Simulation summary

[GGA-PBEsol] TlAlSe2 (I4/mcm): G_H = 17.08 GPa, Hill Young's modulus E_H = 43.86 GPa, c11 = 50.84 GPa, c12 = 20.44 GPa, c13 = 18.83 GPa, c33 = 97.20 GPa
[GGA-PBEsol] Au6CuAl2(001) (Fmmm), film 12.4 angstroms in thickness: surface energy σ = 1.18 J/m^2
[GGA-PBEsol] IrRh2Ni5 (I4/mmm), ruthenium at the iridium position, 1 out of 4: density of states N(E) averaged over approximately E_F ± 0.4 eV = 1.653 states/eV per atom, spin polarization ratio near the Fermi energy = -17.27 %, total spin magnetic moment of the cell = 11.77 μB, maximum spin magnetic moment on a single atom = 0.741 μB
[r²SCAN] PtNi2Si3 (R3m): a = 3.704 Å, unit-cell parameter c = 20.56 Å
[HISS] Mg2SeTe(11-20) (P3m1), film 11.0 angstroms in thickness (remark: doubtful: it includes the strain energy of another functional's geometry): surface energy σ = 0.37 J/m^2
[DFT-LDA] ZnWN2(11-20) (P6_3/mmc), film 7.2 angstroms in thickness: calculated band gap E_g = 0.00 eV
[GGA-PBEsol] Ag4Hg2Sn2SOTe6 (Cm): atomic volume = 29.5 Å³ per atom
[vdW-DF3-opt2] SrAuCuSi2(100) (I-4m2), film 4.2 angstroms in thickness: density of states N(E) averaged over approximately E_F ± 0.2 eV = 0.552 states/eV per atom